{"compound": "ScSbSe3", "system": "nanosheet, isotropic in-plane strain of -0.8%", "method": "r2SCAN", "remark": "doubtful", "VBM depth below vacuum [eV]": 6.52}
{"compound": "ordered In0.75Ga0.25Te", "system": "nanosheet", "method": "rSCAN", "remark": "doubtful", "VBM depth below vacuum [eV]": 5.69}
{"compound": "bismuth(III) telluride", "system": "nanosheet", "method": "PBEsol", "VBM depth below vacuum [eV]": 5.25}
{"compound": "C3NH5Br", "system": "nanosheet", "method": "PBEsol", "VBM depth below vacuum [eV]": 6.65}
{"compound": "Sn5CdO6", "system": "nanosheet, isotropic in-plane strain of +1.6%", "method": "PBEsol", "remark": "doubtful", "VBM depth below vacuum [eV]": 4.86}
{"compound": "ScGeBiTe4", "system": "nanosheet, isotropic in-plane strain of +3%", "method": "PBEsol", "remark": "doubtful", "VBM depth below vacuum [eV]": 5.80}
{"compound": "nickel dichloride", "system": "nanosheet", "method": "LDA", "VBM depth below vacuum [eV]": 6.23}
{"compound": "Mo2S2SeTe", "system": "nanosheet, isotropic in-plane strain of +0.8%", "method": "MGGAC", "remark": "doubtful", "VBM depth below vacuum [eV]": 6.17}
{"compound": "ordered SnSe0.5Te0.5", "system": "nanosheet, isotropic in-plane strain of +1%", "method": "LDA", "VBM depth below vacuum [eV]": 4.67}
{"compound": "Hf4ZrSe10", "system": "sheet, +3% biaxial strain in its plane", "method": "HSE06", "VBM depth below vacuum [eV]": 6.47}
{"compound": "USbAsO6", "system": "nanosheet, isotropic in-plane strain of +3%", "method": "HISS", "remark": "doubtful", "VBM depth below vacuum [eV]": 7.46}
{"compound": "Al2TeSe", "system": "sheet", "method": "PBEsol", "remark": "doubtful", "VBM depth below vacuum [eV]": 5.34}